First-principles data

At the PET-OMat-S (machine-learned potential) level, monoclinic Ag₂AuSe₂ (C2/m) (remark: doubtful: it relaxed to a cell whose proportions differ from the given one's by over 8%; without LO-TO splitting) shows a top zone-centre optical mode of 222 cm^-1. At the PET-OMat-S (machine-learned potential) level, K2AuAgTe2 (C2/m) (remark: without LO-TO splitting) shows a top zone-centre optical mode of 210 cm^-1. According to PBEsol, rhombohedral TiAl₂MnO₆ (R3) (remark: not the ground state; without LO-TO splitting) has a top zone-centre optical mode of 686 cm^-1. At the LDA level, rhombohedral ZnPbTe₂ (R3m) ((0001) plane strained biaxially by -1%) (remark: without LO-TO splitting) shows a top zone-centre optical mode of 212 cm^-1.